crystal & symmetry & method & result & expt. \\
\hline
barium metaniobate (BaNb₂O₆) & P4 & r2SCAN & theoretical density 5.47 g/cm3; ΔE vs. competing phases 21 meV per atom; cohesive energy (E_coh) 6.65 eV/atom & BaNb2O6 (phase not stated): density = 5.44 g/cm³ \\
Zr₂Si₂SbSe & P4/nmm & r2SCAN & theoretical density 6.26 g/cm3; ΔE vs. competing phases 14 meV per atom; cohesive energy (E_coh) 5.21 eV/atom; DOS at E_F 0.26 per eV per atom & - \\
Cr2HfO8 & P-3m1 & r²SCAN+rVV10 & theoretical density 4.54 g/cm3; ΔE vs. competing phases -16 meV per atom; cohesive energy (E_coh) 5.67 eV/atom & - \\
HfZr2CN2 & Immm & r2SCAN & theoretical density 9.07 g/cm3; ΔE vs. competing phases 4 meV per atom; cohesive energy (E_coh) 7.52 eV/atom; DOS at E_F 0.26 per eV per atom & - \\
Na₈Ag₃Cd & P422 & PBEsol & theoretical density 3.20 g/cm3; ΔE vs. competing phases 32 meV per atom; DOS at E_F 0.35 per eV per atom & - \\
Cu₂CdO₄ & I4₁/amd & r2SCAN & theoretical density 5.88 g/cm3; ΔE vs. competing phases 76 meV per atom; cohesive energy (E_coh) 3.68 eV/atom & - \\
orthorhombic beryllium silicon nitride & Pna2₁ & r2SCAN & theoretical density 3.24 g/cm3; ΔE vs. competing phases -145 meV per atom; cohesive energy (E_coh) 5.90 eV/atom & density = 3.24 g/cm³ (298 K, X-ray) \\
LiSr₂Zn₂As₃ & P6₃/mmc & r²SCAN+rVV10 & theoretical density 4.96 g/cm3; ΔE vs. competing phases 14 meV per atom; cohesive energy (E_coh) 3.21 eV/atom & - \\
(H₃O)LiSO₄ & Pna2₁ & r2SCAN & theoretical density 2.05 g/cm3; ΔE vs. competing phases 10 meV per atom; cohesive energy (E_coh) 4.03 eV/atom & - \\
ZrTa₁₁Ge₂₄ & C222 & r2SCAN & theoretical density 10.91 g/cm3; ΔE vs. competing phases 37 meV per atom; cohesive energy (E_coh) 5.40 eV/atom; DOS at E_F 0.40 per eV per atom & - \\
NiReSbO₇ & P-3 & r²SCAN+U+rVV10 & theoretical density 6.01 g/cm3; ΔE vs. competing phases 54 meV per atom & - \\
Y4Zr3Ta4C8 & C2/m & r2SCAN & theoretical density 7.88 g/cm3; ΔE vs. competing phases 67 meV per atom; cohesive energy (E_coh) 7.31 eV/atom; DOS at E_F 0.52 per eV per atom & - \\
Cs₂(N₃)Br & I4/mmm & r²SCAN+rVV10 & theoretical density 3.90 g/cm3; ΔE vs. competing phases 15 meV per atom; cohesive energy (E_coh) 3.75 eV/atom & - \\
ZnIn₂Se₂S₂ & F-43m & r2SCAN & theoretical density 5.28 g/cm3; ΔE vs. competing phases 38 meV per atom; cohesive energy (E_coh) 3.22 eV/atom & - \\
In₃GaN₄ & P6₃mc & r²SCAN+rVV10 & theoretical density 6.82 g/cm3; ΔE vs. competing phases 21 meV per atom; cohesive energy (E_coh) 4.04 eV/atom & - \\
Hf₂SbAs & P-6m2 & r2SCAN & theoretical density 10.27 g/cm3; ΔE vs. competing phases 103 meV per atom; cohesive energy (E_coh) 5.35 eV/atom; DOS at E_F 0.47 per eV per atom & - \\
V₅B₆ & I4₁/amd & r2SCAN & theoretical density 5.60 g/cm3; ΔE vs. competing phases 4 meV per atom; cohesive energy (E_coh) 6.39 eV/atom; DOS at E_F 0.33 per eV per atom & - \\
monoclinic Sr₂CaWO₆ & - & r2SCAN & theoretical density 5.93 g/cm3; ΔE vs. competing phases -38 meV per atom; cohesive energy (E_coh) 6.13 eV/atom & - \\
Cu₆MnHfSb₆F₄₂ & R-3 & r2SCAN & theoretical density 4.18 g/cm3; ΔE vs. competing phases 65 meV per atom; cohesive energy (E_coh) 3.90 eV/atom & - \\
Ba₂H₃(BH₄) & P3m1 & r²SCAN+rVV10 & theoretical density 3.78 g/cm3; ΔE vs. competing phases -13 meV per atom; cohesive energy (E_coh) 3.30 eV/atom & - \\
Ba5O4 & I4/m & r2SCAN & theoretical density 5.69 g/cm3; ΔE vs. competing phases 73 meV per atom; cohesive energy (E_coh) 4.78 eV/atom; DOS at E_F 0.32 per eV per atom & - \\
CsBiTeS & P2₁/c & r²SCAN+rVV10 & theoretical density 5.78 g/cm3; ΔE vs. competing phases 41 meV per atom; cohesive energy (E_coh) 3.02 eV/atom & - \\
C40 niobium digermanide & - & r²SCAN+rVV10 & theoretical density 8.22 g/cm3; cohesive energy (E_coh) 5.33 eV/atom; DOS at E_F 0.468 per eV per atom & density = 8.2 g/cm³ (CrSi2 type, x-ray density) \\
PrBr₂Cl & P2₁/m & r²SCAN+rVV10 & theoretical density 4.89 g/cm3; ΔE vs. competing phases -1 meV per atom & - \\
CaNiBN & P4/nmm & r2SCAN & theoretical density 4.40 g/cm3; ΔE vs. competing phases -59 meV per atom; cohesive energy (E_coh) 5.41 eV/atom; DOS at E_F 0.12 per eV per atom & density = 4.309 g/cm³ (tetragonal, from X-ray cell) \\
rock-salt BaS & Fm-3m & r2SCAN & theoretical density 4.24 g/cm3; ΔE vs. competing phases -330 meV per atom; cohesive energy (E_coh) 4.92 eV/atom & density = 4.25 g/cm³ (given as specific gravity), cohesive energy = 918 kJ/mol, or 4.76 eV per atom (heats of formation) \\
GaAl₃B₅ & P-3m1 & r2SCAN & theoretical density 3.81 g/cm3; ΔE vs. competing phases 46 meV per atom; cohesive energy (E_coh) 4.96 eV/atom; DOS at E_F 0.16 per eV per atom & - \\
V3W & Fm-3m & r2SCAN & theoretical density 9.98 g/cm3; ΔE vs. competing phases 1 meV per atom; cohesive energy (E_coh) 5.54 eV/atom; DOS at E_F 1.20 per eV per atom & - \\
Na₃Ti₁₄N₁₈ & C2/m & r2SCAN & theoretical density 4.74 g/cm3; ΔE vs. competing phases 69 meV per atom; cohesive energy (E_coh) 6.04 eV/atom; DOS at E_F 0.28 per eV per atom & - \\
Mg₆Ni₁₃Rh₃Si₇ & R3m & r2SCAN & theoretical density 6.41 g/cm3; ΔE vs. competing phases 35 meV per atom; cohesive energy (E_coh) 4.68 eV/atom; DOS at E_F 0.47 per eV per atom & - \\
Y₂CuSi & R3m & r²SCAN+rVV10 & theoretical density 4.69 g/cm3; ΔE vs. competing phases 121 meV per atom; cohesive energy (E_coh) 4.91 eV/atom; DOS at E_F 0.51 per eV per atom & - \\
HfTiTc2 & Fm-3m & r2SCAN & theoretical density 10.98 g/cm3; ΔE vs. competing phases 27 meV per atom; cohesive energy (E_coh) 6.38 eV/atom; DOS at E_F 0.79 per eV per atom & - \\